Calculated properties

Q: What does ωB97M-V with measured sublimation enthalpies and rev-vdW-DF2's formation energy of the solid give for the reaction 2 IrF6(g) + 15 AlH(CH3)2(g) → Ir2Al9(s) + 6 Al(CH3)F2(g) + 9 CH3(g) + 15 CH4(g) (remark: this method missed its lab check)?
A: The change in enthalpy on reaction, ΔH, at 298 K is -35.85 eV.

Q: What does r²SCAN+rVV10 on rescaled r²SCAN geometries give for He interstitial migration in tantalum nitride [P-6m2] (remark: not checked against measurements)?
A: The [001] migration barrier ΔE_mig without zero-point vibrational energy (ZPVE) is 1.08 eV and the diffusion barrier along [001] with r2SCAN zero-point correction is 1.01 eV.